Crystal & Space group & System & experiment & Functional & Result \\
\hline
LiBiO₂ & Ibam & - & - & r²SCAN & density 7.01 g/cm³; energy above competing phases 12 meV/atom; cohesive energy 3.98 eV/atom \\
RbGaF₃ & Fm3̄m & - & - & r²SCAN & density 4.22 g/cm³; cohesive energy 3.99 eV/atom \\
LuOs₂Si₂ & I4/mmm & - & - & r²SCAN & density 12.47 g/cm³; energy above competing phases -96 meV/atom; states at Fermi level 0.55 per eV per atom \\
MnTe2 & R-3m & - & MnTe2 (Pa-3): density = 6.15 g/cm³ (from lattice constant) & r2SCAN+rVV10 & density 5.94 g/cm³; energy above competing phases 47 meV/atom; cohesive energy 3.19 eV/atom; states at Fermi level 0.46 per eV per atom \\
LiTl₂O₂F₃ & P3̄m1 & - & - & r2SCAN+rVV10 & density 5.78 g/cm³; energy above competing phases 336 meV/atom; cohesive energy 3.39 eV/atom \\
antiperovskite Ni₃InN & - & - & - & r²SCAN & density 8.96 g/cm³; energy above competing phases -37 meV/atom; cohesive energy 4.37 eV/atom; states at Fermi level 0.30 per eV per atom \\
As₂S₃IBr₂ & P1 & - & - & r2SCAN+D4 & density 3.44 g/cm³; energy above competing phases 158 meV/atom \\
NH₄H₂PO₂ & Cmme & - & density = 1.634 g/cm³ (298 K) & PBE & density 1.40 g/cm³; energy above competing phases 27 meV/atom; cohesive energy 3.65 eV/atom \\
S₂Cl₂ & Fdd2 & - & - & r2SCAN+rVV10 & density 1.96 g/cm³; energy above competing phases 26 meV/atom; cohesive energy 2.44 eV/atom \\
Sr2BiVO6 & Cmc21 & - & - & r²SCAN & density 5.33 g/cm³; cohesive energy 5.44 eV/atom \\
Ca₂ZnN₂ & I4/mmm & - & - & r2SCAN+rVV10 & density 3.65 g/cm³; energy above competing phases -113 meV/atom; cohesive energy 4.05 eV/atom \\
MnThTa₂O₆ & Imm2 & - & - & r2SCAN+U & density 9.60 g/cm³; energy above competing phases 104 meV/atom \\
4Hb-TaS₂ & P6₃/mmc & - & TaS2 (phase not stated): cohesive energy = 5.87 eV per atom; TaS2 (trigonal): density = 7.1 g/cm³ (powder, pyknometric) & r2SCAN+rVV10 & density 7.05 g/cm³; energy above competing phases 6 meV/atom; cohesive energy 6.03 eV/atom; states at Fermi level 0.52 per eV per atom \\
CuSi₂P₃ & Imm2 & - & - & r²SCAN & density 3.30 g/cm³; energy above competing phases -95 meV/atom; cohesive energy 4.17 eV/atom; states at Fermi level 0.05 per eV per atom \\
Sc3Hf & P63/mmc & - & - & PBE & density 5.46 g/cm³; energy above competing phases 31 meV/atom; cohesive energy 4.66 eV/atom; states at Fermi level 1.99 per eV per atom \\
CuCr₂S₄ & P2₁/c & - & - & PBE & density 4.39 g/cm³; energy above competing phases 406 meV/atom; cohesive energy 3.67 eV/atom; states at Fermi level 0.16 per eV per atom \\
BeB₂C₂ & Pm & - & - & r²SCAN & density 2.29 g/cm³; energy above competing phases 20 meV/atom; cohesive energy 6.41 eV/atom \\
CaBi₂IBr₃ & P2₁/m & - & - & r2SCAN+rVV10 & density 5.36 g/cm³; energy above competing phases 31 meV/atom; cohesive energy 3.09 eV/atom \\
K2CrBr4 & P-1 & - & - & r2SCAN+rVV10 & density 3.60 g/cm³; cohesive energy 3.19 eV/atom \\
LiSrBiS & P4/nmm & NSP calculation & - & r²SCAN & density 5.53 g/cm³; cohesive energy 3.45 eV/atom; states at Fermi level 0.10 per eV per atom \\
Ba₃SnO & Imma & - & - & PBE & density 5.48 g/cm³; energy above competing phases -46 meV/atom; cohesive energy 3.82 eV/atom; states at Fermi level 0.03 per eV per atom \\
SrCu₂(BO₃)₂ & I4̄2m & - & density = 4.1 g/cm³ (tetragonal) & r²SCAN & density 4.08 g/cm³; energy above competing phases 35 meV/atom; cohesive energy 5.65 eV/atom \\
LiMn₂GeN & P4/mmm & - & - & r²SCAN & density 5.60 g/cm³; energy above competing phases -37 meV/atom; cohesive energy 3.82 eV/atom; states at Fermi level 0.34 per eV per atom \\
Cu₅ScS₄ & C2/m & - & - & r²SCAN & density 5.07 g/cm³; energy above competing phases 56 meV/atom; cohesive energy 4.21 eV/atom \\
TiFeSi & Pnma & - & TiFeSi (ordered Fe2P-type superstructure, orthorhombic, Ima2): density = 5.57 g/cm³ (directly measured density) & r²SCAN & density 5.60 g/cm³; energy above competing phases 50 meV/atom; cohesive energy 5.27 eV/atom; states at Fermi level 0.14 per eV per atom \\
Li4Os2O7 & P-1 & - & - & r²SCAN & density 6.60 g/cm³; energy above competing phases 31 meV/atom; cohesive energy 4.92 eV/atom \\
PbBr2 & R-3m & - & PbBr2 (Pnma): density = 6.66 g/cm³ (298 K) & vdW-DF-cx & density 5.75 g/cm³; energy above competing phases 31 meV/atom \\
LiBeH₃ & P1̄ & - & - & r²SCAN & density 0.68 g/cm³; energy above competing phases 27 meV/atom; cohesive energy 2.73 eV/atom \\
Pb₃Br₂ClF₃ & Cmme & NSP calculation & - & r²SCAN & density 7.38 g/cm³; cohesive energy 3.59 eV/atom \\
LiFeI₄ & P4̄2c & - & - & r2SCAN+U & density 3.86 g/cm³; energy above competing phases 26 meV/atom \\
ClF3 & Imm2 & - & ClF3 (solid, Pnma): density = 2.53 g/cm³ (153 K) & r2SCAN+rVV10 & density 2.43 g/cm³; energy above competing phases 45 meV/atom; cohesive energy 1.68 eV/atom \\
Lu₃RhO₆ & P2₁/c & - & - & r2SCAN+rVV10 & density 10.09 g/cm³; energy above competing phases 88 meV/atom; cohesive energy 6.78 eV/atom \\